Computed values

[LDA] Rh2Zr2ZnMg (Imma) (remark: doubtful: it includes the strain energy of another functional's geometry): energy of mixing from MgZrRh and ZnZrRh in the P4/nmm structure = 2.064 meV/atom